Computed values

formula; system; functional; remark; ⁹¹Zr quadrupole coupling constant C_Q [MHz]
monoclinic ZrO2; F interstitial complexed with the H interstitial (F_{i}–H_{i}), charge -1, spin 1/2, about C1 symmetry, nucleus: Zr with 7 O at 2.08 to 2.27 Å, 3.24 Å from the atom with the most spin; r2SCAN on HSE06 geometries; "not checked against measurements; this charge is never the stable one"; -16.0